Computed values

Fe2PtNi in No. 47
functional: PBEsol
volume per atom: 12.2 Å3/atom

Cd2Mg5Hg3S8TeSe in Pm
functional: MACE-MPA-0 (machine-learned potential)
volume per atom: 26.4 Å3/atom